Calculated properties

crystal & space group & system & theory & remark & result \\
\hline
cadmium telluride (CdTe) & F$\bar{4}$3m & Cu interstitial at the (111) intrinsic stacking fault, charge +1 & r2SCAN & - & Bader charge of Cu (on the lowest site in the fault) 0.22 e; distance from Cu to its nearest atom (on the lowest site in the fault) 2.606 Å; Bader charge of Cu (far from the fault) 0.24 e; distance from Cu to its nearest atom (far from the fault) 2.643 Å \\
alpha-Al2O3 & R-3c & Cl on O's site next to a vacancy of O, charge 0, spin 1/2, about C1 symmetry & PBEsol on HSE06 geometries & - & net spin on all the Al atoms 0.68 electrons; net spin on all the Cl atoms 0.02 electrons; net spin on all the O atoms 0.29 electrons \\
monoclinic zirconium dioxide & - & diffusion of Zr-site Sn via Zr vacancies, path: the lowest for long-range travel along one line, charge -4 & PBEsol & not checked against measurements & migration barrier 2.19 eV \\
glassy InGaZnO$_4$ & - & Ga atom (bonded to 4 O at 1.85 to 1.89 Å), defect-free, quenched sample 7 & LAK on r2SCAN geometries & such values missed their lab check; a learned potential made the glass; the sign means little, as η is near 1 & quadrupole coupling C_Q of ⁷¹Ga -9.7 MHz \\